formula & system & theory & remark & Bader charge of the reacting Ge atom at the transition state [e] & Bader charge of the reacting N atom at the transition state [e] & Bader charge of the reacting O atom at the transition state [e] & Bader charge of the reacting H atom at the transition state [e] \\
\hline
β-Si3N4(0001) with NH2 and NH coverages of 6.0 and 6.0 nm⁻² & etch step (*N)2(*NH)GeF + H2O(g) → (*N)2GeF(OH)···*NH2 (H2O adding across the Ge-N back bond (to *NH); Ge in place of the reacting Si atom), 1.50 nm² cell & r2SCAN+rVV10 & charges from the smooth valence density & 2.31 & -1.77 & -1.29 & 0.57 \\